Computed values

r2SCAN+rVV10 predicts that the reaction Si3H8(g) → Si3H7* + H* (dissociative adsorption) at the two atoms of one dimer (bare Si and bare Si) on Si(001) 2x1 (rest of the surface covered with H) (slab area 2.36 nm² per cell) (remark: this method missed its lab check on barriers) has an activation energy from the adsorbed state of 0.09 eV, a TS energy relative to isolated reactants of -0.53 eV, a reverse activation barrier E_a,r of 2.13 eV and an overall barrier E_b (biggest climb from any state to a downstream state in the energy diagram) of 0.09 eV.

r2SCAN+rVV10 gives the reaction EtSH → C2H5S* + H* (by C-H scission; EtSH = ethanethiol) on bare Mo(110) (1.12 nm² cell) (remark: this method missed its lab check on barriers) an activation barrier from the adsorbed state of 0.70 eV and an E_TS relative to the separated reactants of -1.22 eV.

rev-vdW-DF2//r2SCAN+rVV10 predicts that the etch step (*Ge)(*GeH)(*Si)SiH + HF(g) → (*Ge)(*Si)SiHF + *GeH2 (HF breaking the Si-Ge dimer bond) on Si0.5Ge0.5(100)-(2×1), with one H on each dimer atom (at a site where one Si atom starts bonded to H at 1.49, Si at 2.36, Ge at 2.40, Ge at 2.45 Å, 1.22 nm² cell) (remark: r2SCAN+rVV10 missed its lab check on barriers; one random arrangement of the alloy) has an activation energy from the adsorbed state of 1.32 eV, a transition state energy with respect to the separated reactants of 1.13 eV, a barrier height for the reverse reaction of 2.20 eV and a largest cumulative energy rise between any state and a later one on the reaction pathway of 1.32 eV.

rev-vdW-DF2 on r2SCAN+rVV10 geometries predicts that the reaction B-N + HF → B-F + H-N of one molecule with one B-N bond in amorphous SiBCN with 8 at.% H (Si₂₈B₂₄N₅₄C₈H₁₀ model) (at the bond giving the lowest saddle point located) (remark: barely checked against measurements; the glass is a bond-switching model; this glass's gap and easiest reactions may be those of defects; probably about 0.2 eV too low, to judge by coupled cluster on molecules; the molecule may have easier ways to react; the attacked bond doesn't fully break) has an activation energy E_a from the lowest-energy pre-reaction state at the bond of 0.18 eV.

rev-vdW-DF2//r2SCAN+rVV10 gives the reaction O-MoOCl3* + H2O + H2O → O-MoOCl2(OH)* + HCl + H2O (co-reactant's ligand exchange; following O-H* + MoOCl4 → O-MoOCl3* + HCl; the grafted Mo is bonded to one O of the surface) on α-cristobalite SiO2(101) with 4.9 single silanols per nm² (1.63 nm² cell) (remark: r2SCAN+rVV10 missed its lab check on barriers; a lower path may exist; no saddle was found) an activation energy from the adsorbed state of 1.64 eV.

optB88-vdW//r2SCAN+rVV10 gives the reaction C4H12NSi* + H2O → C4H13NOSi + H* at a full inhibitor layer of bis(dimethylamino)dimethylsilane (bound by SiMe2(NMe2)2 + H* → SiC4H12N* + C2H7N; 1.7 per nm²) on amorphous HfO₂ with 6.7 OH/nm² (simulation cell cross-section 1.19 nm²) (remark: r2SCAN+rVV10 missed its lab check on layers' densities and losses; one patch of a glass that a learned potential made; the saddle covers only part of the step) an activation barrier from the adsorbed state of 1.48 eV and an E_TS relative to the separated reactants of 0.85 eV.

rev-vdW-DF2//r2SCAN+rVV10 gives the reaction HfCl4 → HfCl3* + Cl* on clean Ru(10-10) (simulation cell cross-section 0.92 nm²) (remark: r2SCAN+rVV10 missed its lab check on barriers; its electronic state is in doubt; r2SCAN+rVV10's magnetism here may be an artefact) an activation barrier from the adsorbed state of 0.24 eV and an E_TS relative to the separated reactants of -3.70 eV.

RPBE//r2SCAN+rVV10 gives the reaction O-InMe2* + H2O → O-InMe(OH)* + CH4 (co-reactant's ligand exchange; following O-H* + InMe3 → O-InMe2* + CH4; the grafted In is bonded to one O and one OH of the surface) on hydroxylated wurtzite ZnO(0001) with 5.6×10¹⁴ cm⁻² bridging OH groups (periodic surface cell, 1.08 nm²) (remark: r2SCAN+rVV10 missed its lab check on barriers; the polar slab has an unscreened field) an activation energy from the adsorbed state of 1.03 eV, an E_TS relative to separated reactants of 0.40 eV and a ΔE‡_rev (adsorbed products) of 1.33 eV.

rev-vdW-DF2//r2SCAN+rVV10 gives the reaction HfCl4 → HfCl3* + Cl* (with further changes of bonds) on bare NiSi(010), in the setting Pnma, whose b is the shortest axis (1.13 nm² cell) (remark: r2SCAN+rVV10 missed its lab check on barriers; includes a rearrangement of the surface; the slab has a lower form) an activation barrier from the adsorbed state of 0.38 eV.

optB88-vdW//r2SCAN+rVV10 gives the reaction Ru(acac)2(CO)2 → Ru(acac)2(CO)* + CO (Ru(acac)2(CO)2 = bis(acetylacetonato)dicarbonylruthenium) on β-Si3N4(0001) with 6.0 OH and 6.0 NH per nm² (1.50 nm² cell) (remark: r2SCAN+rVV10 missed its lab check on barriers; a lower path may exist; the saddle may be that of another motion; the slab has a lower form) an activation barrier from the adsorbed state of 2.02 eV and an E_TS relative to the separated reactants of 0.95 eV.

rev-vdW-DF2 on r2SCAN+rVV10 geometries gives the reaction Al-O + NH3 → Al-NH2 + H-O of one molecule with one Al-O bond in amorphous Al2O3 (at one 1.77 Å bond picked as typical, with the attacked Al bonded to 4 O, and the leaving O to 3 Al at angles of 115° and 118° to the bond) (remark: barely checked against measurements; a learned potential made the glass; other bonds change too; probably about 0.2 eV too low, to judge by coupled cluster on molecules; the search is unsure in glasses with a metal; includes the molecule's move from another atom, where it may react more easily; the attacked bond doesn't fully break; a higher saddle may lie on the way) an activation energy E_a from the lowest-energy pre-reaction state at the bond of 1.38 eV.

r2SCAN+rVV10 gives the reaction HfCpCl3 → Hf(C5H5)Cl2* + Cl* (HfCpCl3 = trichloro(cyclopentadienyl)hafnium) on amorphous MoO₃, OH coverage 4.1 nm⁻² (native MoOx model) (simulation cell cross-section 1.46 nm²) (remark: this method missed its lab check on barriers; from a constrained structure, not a true saddle; one patch of a glass that a learned potential made) an activation barrier from the adsorbed state of 0.57 eV and an E_TS relative to the separated reactants of -0.56 eV.